{"formula": "Zn₃AuLa₂Ge₄", "sg": "P4̄m2", "xc": "r2SCAN meta-GGA", "interband contribution to ε2 at 0.5 eV": 30, "interband contribution to ε2 at 0.75 eV": 34, "interband contribution to ε2 at 1 eV": 33, "interband contribution to ε2 at 1.25 eV": 35, "interband contribution to ε2 at 1.5 eV": 31, "interband contribution to ε2 at 2 eV": 25}
{"formula": "AlHf₄GeC₂", "sg": "P6̄m2", "xc": "r2SCAN meta-GGA", "interband contribution to ε2 at 0.5 eV": 30, "interband contribution to ε2 at 0.75 eV": 27, "interband contribution to ε2 at 1 eV": 30, "interband contribution to ε2 at 1.25 eV": 25, "interband contribution to ε2 at 1.5 eV": 22, "interband contribution to ε2 at 2 eV": 14}
{"formula": "Ga₃Ru₂CoSc₃", "sg": "P6̄2m", "xc": "r2SCAN meta-GGA", "interband contribution to ε2 at 0.5 eV": 99, "interband contribution to ε2 at 0.75 eV": 67, "interband contribution to ε2 at 1 eV": 44, "interband contribution to ε2 at 1.25 eV": 27, "interband contribution to ε2 at 1.5 eV": 25, "interband contribution to ε2 at 2 eV": 17}
{"formula": "Sr3Cu4Al4", "sg": "I-43m", "xc": "r2SCAN meta-GGA", "interband contribution to ε2 at 0.5 eV": 42, "interband contribution to ε2 at 0.75 eV": 48, "interband contribution to ε2 at 1 eV": 38, "interband contribution to ε2 at 1.25 eV": 27, "interband contribution to ε2 at 1.5 eV": 28, "interband contribution to ε2 at 2 eV": 19}
{"formula": "SnFe₃", "sg": "Pm3̄m", "xc": "r2SCAN meta-GGA", "interband contribution to ε2 at 0.5 eV": 36, "interband contribution to ε2 at 0.75 eV": 40, "interband contribution to ε2 at 1 eV": 27, "interband contribution to ε2 at 1.25 eV": 20, "interband contribution to ε2 at 1.5 eV": 26, "interband contribution to ε2 at 2 eV": 18}
{"formula": "Ti2Mn2RuIrSi2", "sg": "P-4m2", "xc": "r2SCAN meta-GGA", "interband contribution to ε2 at 3 eV": 28, "interband contribution to ε2 at 5 eV": 15}
{"formula": "Y6AsS5", "sg": "C2/m", "xc": "r2SCAN meta-GGA", "interband contribution to ε2 at 0.5 eV": 15, "interband contribution to ε2 at 0.75 eV": 4.0, "interband contribution to ε2 at 1 eV": 1.9, "interband contribution to ε2 at 1.25 eV": 1.3, "interband contribution to ε2 at 1.5 eV": 1.1, "interband contribution to ε2 at 2 eV": 0.95}
{"formula": "Y6Sb3As2Se", "sg": "C2/m", "xc": "r²SCAN+rVV10", "interband contribution to ε2 at 3 eV": 11, "interband contribution to ε2 at 5 eV": 9.3}
{"formula": "In₂Au₈Y", "sg": "C2/m", "xc": "r2SCAN meta-GGA", "interband contribution to ε2 at 0.5 eV": 120, "interband contribution to ε2 at 0.75 eV": 83, "interband contribution to ε2 at 1 eV": 57, "interband contribution to ε2 at 1.25 eV": 42, "interband contribution to ε2 at 1.5 eV": 34, "interband contribution to ε2 at 2 eV": 17}
{"formula": "Pd₂LaCaP₂", "sg": "P3̄m1", "xc": "r2SCAN meta-GGA", "interband contribution to ε2 at 0.5 eV": 19, "interband contribution to ε2 at 0.75 eV": 14, "interband contribution to ε2 at 1 eV": 12, "interband contribution to ε2 at 1.25 eV": 7.9, "interband contribution to ε2 at 1.5 eV": 12, "interband contribution to ε2 at 2 eV": 9.5}
{"formula": "ordered Mg₂.₅Zn₀.₅Ga₂", "sg": "P4/mmm", "xc": "r2SCAN meta-GGA", "interband contribution to ε2 at 0.5 eV": 106, "interband contribution to ε2 at 0.75 eV": 61, "interband contribution to ε2 at 1 eV": 25, "interband contribution to ε2 at 1.25 eV": 12, "interband contribution to ε2 at 1.5 eV": 6.4, "interband contribution to ε2 at 2 eV": 3.1}
{"formula": "HfBiSe", "sg": "C2/m", "xc": "r²SCAN+rVV10", "interband contribution to ε2 at 0.5 eV": 23, "interband contribution to ε2 at 0.75 eV": 38, "interband contribution to ε2 at 1 eV": 28, "interband contribution to ε2 at 1.25 eV": 23, "interband contribution to ε2 at 1.5 eV": 19, "interband contribution to ε2 at 2 eV": 13}
{"formula": "RuLaPF", "sg": "P4/nmm", "xc": "r2SCAN meta-GGA", "interband contribution to ε2 at 3 eV": 7.6, "interband contribution to ε2 at 5 eV": 7.0}
{"formula": "NiFe₃", "sg": "Pm3̄n", "xc": "r2SCAN meta-GGA", "interband contribution to ε2 at 3 eV": 14, "interband contribution to ε2 at 5 eV": 5.7}
{"formula": "fluorite-type TiH₂", "xc": "r2SCAN meta-GGA", "interband contribution to ε2 at 0.5 eV": 41, "interband contribution to ε2 at 0.75 eV": 37, "interband contribution to ε2 at 1 eV": 35, "interband contribution to ε2 at 1.25 eV": 31, "interband contribution to ε2 at 1.5 eV": 24, "interband contribution to ε2 at 2 eV": 17}
{"formula": "Y6SbAs3P2", "sg": "C2/m", "xc": "r2SCAN meta-GGA", "interband contribution to ε2 at 0.5 eV": 2.6, "interband contribution to ε2 at 0.75 eV": 1.4, "interband contribution to ε2 at 1 eV": 6.6, "interband contribution to ε2 at 1.25 eV": 11, "interband contribution to ε2 at 1.5 eV": 12, "interband contribution to ε2 at 2 eV": 10}
{"formula": "Y2Pd3", "sg": "Cmce", "xc": "r2SCAN meta-GGA", "interband contribution to ε2 at 3 eV": 13, "interband contribution to ε2 at 5 eV": 7.7}
{"formula": "Pd₂IrMg₄", "sg": "R3̄m", "xc": "r2SCAN meta-GGA", "interband contribution to ε2 at 3 eV": 7.6, "interband contribution to ε2 at 5 eV": 3.3}
{"formula": "Pt₃BaGeSi", "sg": "Cmcm", "xc": "r2SCAN meta-GGA", "interband contribution to ε2 at 3 eV": 14, "interband contribution to ε2 at 5 eV": 6.2}
{"formula": "Al₂NbTi", "sg": "P4/mmm", "xc": "r2SCAN meta-GGA", "interband contribution to ε2 at 0.5 eV": 46, "interband contribution to ε2 at 0.75 eV": 47, "interband contribution to ε2 at 1 eV": 33, "interband contribution to ε2 at 1.25 eV": 27, "interband contribution to ε2 at 1.5 eV": 22, "interband contribution to ε2 at 2 eV": 15}
{"formula": "La₂CaSiN", "sg": "P4/mmm", "xc": "r2SCAN meta-GGA", "interband contribution to ε2 at 0.5 eV": 16, "interband contribution to ε2 at 0.75 eV": 11, "interband contribution to ε2 at 1 eV": 9.1, "interband contribution to ε2 at 1.25 eV": 7.0, "interband contribution to ε2 at 1.5 eV": 7.3, "interband contribution to ε2 at 2 eV": 11}
{"formula": "CuIr₃Ti₄", "sg": "Fmmm", "xc": "r2SCAN meta-GGA", "interband contribution to ε2 at 0.5 eV": 62, "interband contribution to ε2 at 0.75 eV": 54, "interband contribution to ε2 at 1 eV": 46, "interband contribution to ε2 at 1.25 eV": 36, "interband contribution to ε2 at 1.5 eV": 27, "interband contribution to ε2 at 2 eV": 18}
{"formula": "Al₃Zn₄La₂Si", "sg": "P4̄m2", "xc": "r2SCAN meta-GGA", "interband contribution to ε2 at 0.5 eV": 91, "interband contribution to ε2 at 0.75 eV": 54, "interband contribution to ε2 at 1 eV": 37, "interband contribution to ε2 at 1.25 eV": 30, "interband contribution to ε2 at 1.5 eV": 29, "interband contribution to ε2 at 2 eV": 28}
{"formula": "Ni₁₂SiSb₃", "sg": "P4/mmm", "xc": "r2SCAN meta-GGA", "interband contribution to ε2 at 3 eV": 9.0, "interband contribution to ε2 at 5 eV": 8.4}
{"formula": "Ru5InSi4", "sg": "P4/mmm", "xc": "r2SCAN meta-GGA", "interband contribution to ε2 at 3 eV": 13, "interband contribution to ε2 at 5 eV": 7.4}
{"formula": "ordered MgIn₁.₇₅Ga₀.₂₅", "sg": "P1̄", "xc": "r2SCAN meta-GGA", "interband contribution to ε2 at 3 eV": 4.9, "interband contribution to ε2 at 5 eV": 0.97}
{"formula": "ordered SrGa₀.₂₅Al₀.₇₅", "sg": "Pmm2", "xc": "r2SCAN meta-GGA", "interband contribution to ε2 at 3 eV": 6.3, "interband contribution to ε2 at 5 eV": 4.6}
{"formula": "AgIr₂Y₅", "sg": "I4/mcm", "xc": "r2SCAN meta-GGA", "interband contribution to ε2 at 0.5 eV": 60, "interband contribution to ε2 at 0.75 eV": 52, "interband contribution to ε2 at 1 eV": 44, "interband contribution to ε2 at 1.25 eV": 36, "interband contribution to ε2 at 1.5 eV": 28, "interband contribution to ε2 at 2 eV": 16}
{"formula": "AlZn₃Y", "sg": "I4mm", "xc": "r2SCAN meta-GGA", "interband contribution to ε2 at 0.5 eV": 37, "interband contribution to ε2 at 0.75 eV": 25, "interband contribution to ε2 at 1 eV": 26, "interband contribution to ε2 at 1.25 eV": 17, "interband contribution to ε2 at 1.5 eV": 12, "interband contribution to ε2 at 2 eV": 15}
{"formula": "NbCuSe₂", "sg": "P6₃mc", "xc": "r2SCAN meta-GGA", "interband contribution to ε2 at 0.5 eV": 0.00, "interband contribution to ε2 at 0.75 eV": 0.00, "interband contribution to ε2 at 1 eV": 0.07, "interband contribution to ε2 at 1.25 eV": 5.1, "interband contribution to ε2 at 1.5 eV": 20, "interband contribution to ε2 at 2 eV": 14}
{"formula": "SnCu₂La", "sg": "P6₃/mmc", "xc": "r2SCAN meta-GGA", "interband contribution to ε2 at 0.5 eV": 47, "interband contribution to ε2 at 0.75 eV": 28, "interband contribution to ε2 at 1 eV": 18, "interband contribution to ε2 at 1.25 eV": 11, "interband contribution to ε2 at 1.5 eV": 13, "interband contribution to ε2 at 2 eV": 18}
{"formula": "Ir₅Ru₃", "sg": "Pmm2", "xc": "r2SCAN meta-GGA", "interband contribution to ε2 at 0.5 eV": 162, "interband contribution to ε2 at 0.75 eV": 69, "interband contribution to ε2 at 1 eV": 46, "interband contribution to ε2 at 1.25 eV": 44, "interband contribution to ε2 at 1.5 eV": 39, "interband contribution to ε2 at 2 eV": 38}